When an Y dopant on a Zr site in tetragonal ZrO₂ is calculated with DFT (r2SCAN) (remark: this charge state isn't settled), the shortest Y–O separation, defect charge +1 is 2.18 angstrom and the Y displacement from the ideal lattice site, charge state +1 is 0.08 angstrom.